DFT results

crystal, system, method, remark, length of the new Si-H bond in the product [Å]
(110)-oriented silicon in which every top surface atom carries one F atom, "etch step (*Si)SiF3 + H2O(g) → *SiH + SiF3(OH)(g) (H2O breaking the last Si-Si back bond; once the site has reacted with 2 F2), 1.25 nm² surface cell", r2SCAN+rVV10, may include the relief of strain in an etched pit, 1.48